| Crystal | Symmetry | System | observed | Functional | Remark | Result |
|---|---|---|---|---|---|---|
| LuCoH3 | #63 | (100) surface plane, film thickness 7.1 Å | - | HSE | - | E_vac − E_VBM 3.45 eV |
| layered LiRhO2 | - | - | a = 3.02, c = 14.3 Å (CsCl2I type) | r²SCAN | - | lattice constant a 3.040 Å; c-axis length 14.09 Å; crystal density 6.266 g/cm³; ⟨dNN⟩ 2.087 Å; shortest interatomic distance 2.061 Å |
| LaVN2 | #152 | (10-10) surface plane, film thickness 16.0 Å | - | HSE12s | doubtful: it includes the strain energy of another functional's geometry | specific surface energy 0.45 J/m² |
| AgAuAl2 | #2 | - | - | HSE | - | ΔEf -0.23 eV per atom |